We ran rSCAN on BaPbZr2O6 [Pmm2] (-3% biaxial strain in the (001) plane) (remark: doubtful) and found that its hole mass (harmonic mean over directions) is 0.904 m_e.